Lu2Br5Cl [Pnc2], temperature: 300; Boltzmann equation in PET-MAD, on a structure that the potential relaxed and DFT didn't; mean lattice thermal conductivity κ_L at room temperature (BTE, machine learning potential) 0.78 W m⁻¹ K⁻¹; maximum directional lattice thermal conductivity κ_lat at room temperature (BTE with MLIP force constants) 0.99 W m⁻¹ K⁻¹; smallest principal value of the MLIP-based BTE lattice thermal conductivity tensor at room temperature 0.56 W m⁻¹ K⁻¹; ratio of κ_L along the most conductive direction to that along the least conductive at room temperature (Boltzmann transport, ML interatomic potential) 1.77; average isotopically pure lattice thermal conductivity at room temperature (BTE, machine-learning potential) 0.78 W m⁻¹ K⁻¹; mean relative phonon linewidth at room temperature (BTE, machine-learning potential) 3.28 %
KTaTe2 [P6_3/mmc], temperature: 300; Boltzmann equation in PET-MAD, on a structure that the potential relaxed and DFT didn't; mean lattice thermal conductivity κ_L at room temperature (BTE, machine learning potential) 3.54 W m⁻¹ K⁻¹; maximum directional lattice thermal conductivity κ_lat at room temperature (BTE with MLIP force constants) 4.26 W m⁻¹ K⁻¹; smallest principal value of the MLIP-based BTE lattice thermal conductivity tensor at room temperature 2.10 W m⁻¹ K⁻¹; ratio of κ_L along the most conductive direction to that along the least conductive at room temperature (Boltzmann transport, ML interatomic potential) 2.03; average isotopically pure lattice thermal conductivity at room temperature (BTE, machine-learning potential) 3.57 W m⁻¹ K⁻¹; mean relative phonon linewidth at room temperature (BTE, machine-learning potential) 1.28 %
zirconium oxide [P4_2/nmc], temperature: 300, grain: 20; Boltzmann equation in PET-MAD, on a structure that the potential relaxed and DFT didn't; mean lattice thermal conductivity κ_L at room temperature (BTE, machine learning potential) 4.56 W m⁻¹ K⁻¹; maximum directional lattice thermal conductivity κ_lat at room temperature (BTE with MLIP force constants) 4.94 W m⁻¹ K⁻¹; smallest principal value of the MLIP-based BTE lattice thermal conductivity tensor at room temperature 3.80 W m⁻¹ K⁻¹; ratio of κ_L along the most conductive direction to that along the least conductive at room temperature (Boltzmann transport, ML interatomic potential) 1.30; average isotopically pure lattice thermal conductivity at room temperature (BTE, machine-learning potential) 4.57 W m⁻¹ K⁻¹; mean relative phonon linewidth at room temperature (BTE, machine-learning potential) 6.52 % [experiment: thermal conductivity 2.3 W/(m K) (TZP ceramic)]
nickel orthogermanate [Fd-3m], temperature: 300; Boltzmann equation in PET-OMat, on a structure that the potential relaxed and DFT didn't; mean lattice thermal conductivity κ_L at room temperature (BTE, machine learning potential) 28.53 W m⁻¹ K⁻¹; maximum directional lattice thermal conductivity κ_lat at room temperature (BTE with MLIP force constants) 28.53 W m⁻¹ K⁻¹; smallest principal value of the MLIP-based BTE lattice thermal conductivity tensor at room temperature 28.53 W m⁻¹ K⁻¹; ratio of κ_L along the most conductive direction to that along the least conductive at room temperature (Boltzmann transport, ML interatomic potential) 1.00; average isotopically pure lattice thermal conductivity at room temperature (BTE, machine-learning potential) 29.40 W m⁻¹ K⁻¹; mean relative phonon linewidth at room temperature (BTE, machine-learning potential) 1.08 %
MgZr2Ge2B2O12 [C2], temperature: 300; Boltzmann equation in PET-MAD, on a structure that the potential relaxed and DFT didn't; mean lattice thermal conductivity κ_L at room temperature (BTE, machine learning potential) 6.56 W m⁻¹ K⁻¹; maximum directional lattice thermal conductivity κ_lat at room temperature (BTE with MLIP force constants) 7.15 W m⁻¹ K⁻¹; smallest principal value of the MLIP-based BTE lattice thermal conductivity tensor at room temperature 6.15 W m⁻¹ K⁻¹; ratio of κ_L along the most conductive direction to that along the least conductive at room temperature (Boltzmann transport, ML interatomic potential) 1.16; average isotopically pure lattice thermal conductivity at room temperature (BTE, machine-learning potential) 6.64 W m⁻¹ K⁻¹; mean relative phonon linewidth at room temperature (BTE, machine-learning potential) 1.36 %
Al2SiO5 [Pbcm], temperature: 300; Boltzmann equation in PET-MAD, on a structure that the potential relaxed and DFT didn't; mean lattice thermal conductivity κ_L at room temperature (BTE, machine learning potential) 22.78 W m⁻¹ K⁻¹; maximum directional lattice thermal conductivity κ_lat at room temperature (BTE with MLIP force constants) 32.06 W m⁻¹ K⁻¹; smallest principal value of the MLIP-based BTE lattice thermal conductivity tensor at room temperature 17.18 W m⁻¹ K⁻¹; ratio of κ_L along the most conductive direction to that along the least conductive at room temperature (Boltzmann transport, ML interatomic potential) 1.87; average isotopically pure lattice thermal conductivity at room temperature (BTE, machine-learning potential) 22.84 W m⁻¹ K⁻¹; mean relative phonon linewidth at room temperature (BTE, machine-learning potential) 0.85 % [experiment: Al2SiO5 (sillimanite, Pnma): thermal conductivity 9.09 W/(m K) (polycrystal, 298 K)]
Al4GeO8 [P-4m2], temperature: 300; Boltzmann equation in PET-MAD, on a structure that the potential relaxed and DFT didn't; mean lattice thermal conductivity κ_L at room temperature (BTE, machine learning potential) 29.69 W m⁻¹ K⁻¹; maximum directional lattice thermal conductivity κ_lat at room temperature (BTE with MLIP force constants) 30.89 W m⁻¹ K⁻¹; smallest principal value of the MLIP-based BTE lattice thermal conductivity tensor at room temperature 27.28 W m⁻¹ K⁻¹; ratio of κ_L along the most conductive direction to that along the least conductive at room temperature (Boltzmann transport, ML interatomic potential) 1.13; average isotopically pure lattice thermal conductivity at room temperature (BTE, machine-learning potential) 30.45 W m⁻¹ K⁻¹; mean relative phonon linewidth at room temperature (BTE, machine-learning potential) 0.68 %
ζ-vanadia, temperature: 300; Boltzmann equation in PET-MAD, on a structure that the potential relaxed and DFT didn't; mean lattice thermal conductivity κ_L at room temperature (BTE, machine learning potential) 3.72 W m⁻¹ K⁻¹; maximum directional lattice thermal conductivity κ_lat at room temperature (BTE with MLIP force constants) 6.66 W m⁻¹ K⁻¹; smallest principal value of the MLIP-based BTE lattice thermal conductivity tensor at room temperature 1.53 W m⁻¹ K⁻¹; ratio of κ_L along the most conductive direction to that along the least conductive at room temperature (Boltzmann transport, ML interatomic potential) 4.37; average isotopically pure lattice thermal conductivity at room temperature (BTE, machine-learning potential) 3.72 W m⁻¹ K⁻¹; mean relative phonon linewidth at room temperature (BTE, machine-learning potential) 3.12 % [experiment: V2O5 (Pmmn): thermal conductivity 4.4 W/(m K) (298 K)]